{"compound": "PtAl₂ intermetallic", "space_group": "#225", "system": "CaF2-type, under pure shear stress on (111) along [1̄1̄2]", "method": "r2SCAN meta-GGA", "ρv² of the slowest elastic wave under 7% shear strain [GPa]": 15.9, "ρv² of the slowest elastic wave under 8.8% shear strain [GPa]": 11.4}